Simulation summary

crystal & symmetry & method & remark & energy of mixing from Si2N2O and Si2As2O in the Cmc21 structure [meV/atom] \\
\hline
Si$_{2}$AsNO & No. 4 & DFT-LDA & doubtful: the cell and its end members may not have kept one structure & 153.9 \\